Simulation summary

Formula; Space group; Case; Functional; Remark; Result
monoclinic HfO2; P21/c; Ba on Hf's site next to Sr on Hf's site, in its lowest form at each charge; HSE06; not checked against measurements; "min eig(Pij), elastic dipole tensor, q = -2, EF − E_VBM = 0 (positive for expansion) 24.1 eV; elastic dipole P_mid (intermediate eigenvalue, positive for outward expansion of the crystal), charge -2, EF = VBM 36.3 eV; largest principal value of the elastic dipole tensor in charge state -2 with the Fermi level at the VBM (positive for lattice expansion) 57.7 eV"
4H-SiC; P63mc; Cl on C's site next to Ti on Si's site, in its lowest form at each charge; HSE06; not checked against measurements; "min eig(Pij), elastic dipole tensor, q = +2, EF − E_VBM = 0 (positive for expansion) 5.3 eV; elastic dipole P_mid (intermediate eigenvalue, positive for outward expansion of the crystal), charge +2, EF = VBM 29.5 eV; largest principal value of the elastic dipole tensor in charge state +2 with the Fermi level at the VBM (positive for lattice expansion) 31.4 eV"